Calculated properties

Compound; Space group; Method; Mean atomic volume [Å³/atom]
rhombohedral Ga₅NP₂As₂; R3m, no. 160; GFN1-xTB (tight binding); 21.2